crystal	symmetry	system	functional	result
tetragonal Cu₃NiPt₂	#141	(001)-oriented surface, 22.0 Å thick layer	r²SCAN	mean nearest-neighbour distance 2.560 Å; separation of the film's two opposite outermost atomic planes 20.09 Å; minimum interatomic distance 2.533 Å
Ag3CuAl2	-	(110) film, about 9 Å thick (on the ordered crystal's own axes), with Ir for the outermost Ag	PBEsol	mean nearest-neighbour distance 2.528 Å; thickness between the outermost atoms 6.799 Å; first-neighbor distance from a substitutional site to the film's host atoms 2.325 Å
tetragonal GaRu₄Y₅	#123	(110)-oriented surface, 9.6 Å thick layer	r²SCAN	mean nearest-neighbour distance 2.857 Å; separation of the film's two opposite outermost atomic planes 7.610 Å; minimum interatomic distance 2.760 Å
YbPdPb	P-62m	(10-10) surface, 20.3 Å film	r²SCAN	mean nearest-neighbour distance 2.902 Å; separation of the film's two opposite outermost atomic planes 18.75 Å; minimum interatomic distance 2.814 Å
cubic GeHgSr₂	#225	(110)-oriented surface, 10.9 Å thick layer	r²SCAN	mean nearest-neighbour distance 3.275 Å; separation of the film's two opposite outermost atomic planes 8.383 Å; minimum interatomic distance 3.244 Å
monoclinic Ge₂Mo₂Si₈W₃	#12	(001)-oriented surface, 11.4 Å thick layer	r²SCAN	mean nearest-neighbour distance 2.540 Å; separation of the film's two opposite outermost atomic planes 9.239 Å; minimum interatomic distance 2.505 Å
tetragonal AlSiTa₄	#97	(100)-oriented surface, 12.4 Å thick layer	r²SCAN	mean nearest-neighbour distance 2.603 Å; separation of the film's two opposite outermost atomic planes 10.47 Å; minimum interatomic distance 2.535 Å
monoclinic Al₂Fe₈Si	#12	(001)-oriented surface, 5.3 Å thick layer	PBEsol	mean nearest-neighbour distance 2.328 Å; separation of the film's two opposite outermost atomic planes 4.598 Å; minimum interatomic distance 2.293 Å
Ni₂W	-	(110) film, ~11 Å slab cut parallel to {111} of the cubic parent structure, with Pd occupying the outermost Ni sites	PBEsol	mean nearest-neighbour distance 2.531 Å; thickness between the outermost atoms 8.839 Å; first-neighbor distance from a substitutional site to the film's host atoms 2.545 Å
SrIrSi	P4/nmm	(100) surface, 10.2 Å film	r²SCAN	mean nearest-neighbour distance 2.591 Å; separation of the film's two opposite outermost atomic planes 9.044 Å; minimum interatomic distance 2.298 Å
AuAg2Sn	I-4m2	(100) surface, 6.5 Å film	r²SCAN	mean nearest-neighbour distance 2.857 Å; separation of the film's two opposite outermost atomic planes 4.761 Å; minimum interatomic distance 2.816 Å
monoclinic GaInSe₃	#9	(010)-oriented surface, 6.0 Å thick layer	HSE06	mean nearest-neighbour distance 2.415 Å; separation of the film's two opposite outermost atomic planes 4.905 Å; minimum interatomic distance 2.364 Å
hexagonal InNdPt	#189	(101̄0)-oriented surface, 6.5 Å thick layer	PBEsol	mean nearest-neighbour distance 2.809 Å; separation of the film's two opposite outermost atomic planes 5.131 Å; minimum interatomic distance 2.727 Å
orthorhombic Al₆Fe₅Mn	#65	(010)-oriented surface, 18.2 Å thick layer	PBEsol	mean nearest-neighbour distance 2.447 Å; separation of the film's two opposite outermost atomic planes 16.77 Å; minimum interatomic distance 2.378 Å
tetragonal Bi₂Ga	#139	(110)-oriented surface, 13.2 Å thick layer	r²SCAN	mean nearest-neighbour distance 3.009 Å; separation of the film's two opposite outermost atomic planes 10.98 Å; minimum interatomic distance 2.960 Å
tetragonal Ga₂IrRuSr	#119	(100)-oriented surface, 8.5 Å thick layer	r²SCAN	mean nearest-neighbour distance 2.603 Å; separation of the film's two opposite outermost atomic planes 6.944 Å; minimum interatomic distance 2.432 Å
cubic AgPd₃	#221	(311)-oriented surface, 10.6 Å thick layer	r²SCAN	mean nearest-neighbour distance 2.734 Å; separation of the film's two opposite outermost atomic planes 9.510 Å; minimum interatomic distance 2.678 Å
monoclinic Br₂F₃Tl₅	#12	(010)-oriented surface, 4.3 Å thick layer	PBEsol	mean nearest-neighbour distance 2.547 Å; separation of the film's two opposite outermost atomic planes 4.077 Å; minimum interatomic distance 2.373 Å
hexagonal AgBa₂LiP₂	#187	(112̄0)-oriented surface, 6.7 Å thick layer	HSE06	mean nearest-neighbour distance 2.627 Å; separation of the film's two opposite outermost atomic planes 6.793 Å; minimum interatomic distance 2.231 Å
tetragonal Cl₅Cs₂Tl	#107	(100)-oriented surface, 15.4 Å thick layer	HSE06	mean nearest-neighbour distance 2.790 Å; separation of the film's two opposite outermost atomic planes 15.09 Å; minimum interatomic distance 2.464 Å
rhombohedral AgCl₅Na₄	#166	(112̄0)-oriented surface, 5.9 Å thick layer	PBEsol	mean nearest-neighbour distance 2.657 Å; separation of the film's two opposite outermost atomic planes 3.983 Å; minimum interatomic distance 2.447 Å
rhombohedral CaSn₂	#166	(112̄0)-oriented surface, 8.8 Å thick layer	r²SCAN	mean nearest-neighbour distance 2.984 Å; separation of the film's two opposite outermost atomic planes 6.591 Å; minimum interatomic distance 2.850 Å
monoclinic Sb₂Ti₈Zn	#12	(110)-oriented surface, 7.8 Å thick layer	r²SCAN	mean nearest-neighbour distance 2.684 Å; separation of the film's two opposite outermost atomic planes 6.699 Å; minimum interatomic distance 2.551 Å
Mn2Fe	C2/m	(100) surface, 4.3 Å film	PBEsol	mean nearest-neighbour distance 2.233 Å; separation of the film's two opposite outermost atomic planes 3.073 Å; minimum interatomic distance 2.182 Å
MgYAl4	-	(100) film, about 9 Å thick ({11-20} on the underlying hexagonal axes), with Ag for the outermost Mg	PBEsol	mean nearest-neighbour distance 2.769 Å; thickness between the outermost atoms 6.891 Å; first-neighbor distance from a substitutional site to the film's host atoms 2.809 Å
monoclinic Ni₃Sb₂Sn₂	#8	(010)-oriented surface, 8.1 Å thick layer	r²SCAN	mean nearest-neighbour distance 2.526 Å; separation of the film's two opposite outermost atomic planes 6.332 Å; minimum interatomic distance 2.474 Å
LaSc₂Y₂	-	(101) film, slab thickness of about 12 Å, indexed in the ordered cell, Sc atoms nearest the surface replaced with Lu	PBEsol	mean nearest-neighbour distance 3.178 Å; thickness between the outermost atoms 10.61 Å; first-neighbor distance from a substitutional site to the film's host atoms 3.167 Å
W4Mo3	C2/m	(110) surface, 8.6 Å film	r²SCAN	mean nearest-neighbour distance 2.614 Å; separation of the film's two opposite outermost atomic planes 7.649 Å; minimum interatomic distance 2.503 Å
monoclinic Cd₂MgSTe₂	#8	(010)-oriented surface, 8.8 Å thick layer	HSE06	mean nearest-neighbour distance 2.565 Å; separation of the film's two opposite outermost atomic planes 7.367 Å; minimum interatomic distance 2.369 Å
monoclinic AlAs₂Ga₃N₂	#8	(010)-oriented surface, 3.5 Å thick layer	r²SCAN	mean nearest-neighbour distance 1.958 Å; separation of the film's two opposite outermost atomic planes 2.890 Å; minimum interatomic distance 1.784 Å
hexagonal V₂W	#194	(101̄0)-oriented surface, 8.5 Å thick layer	r²SCAN	mean nearest-neighbour distance 2.476 Å; separation of the film's two opposite outermost atomic planes 7.303 Å; minimum interatomic distance 2.081 Å
Zr2CoSi	Pmc21	(010) surface, 15.9 Å film	r²SCAN	mean nearest-neighbour distance 2.517 Å; separation of the film's two opposite outermost atomic planes 14.55 Å; minimum interatomic distance 2.249 Å